| Formula | Case | Theory | Remark | Mean length of the stretching bonds [Å] | Cartesian force constant between the bond's two atoms (along the bond) [eV/Å²] | Share of the named motion in the band [%] |
|---|---|---|---|---|---|---|
| Q³ α-cristobalite SiO2(101) surface (4.9 SiOH nm⁻²) | band of the antisymmetric Si-O stretch of O bonded to two Si (one mode per cell) at the reacting site after the step O-H* + SiMe3(NC4H8) → O-SiMe2(NC4H8)* + CH4, cell area 1.6 nm² | r2SCAN+rVV10 | the product may have lower forms | 1.619 | 26.2 | 77 |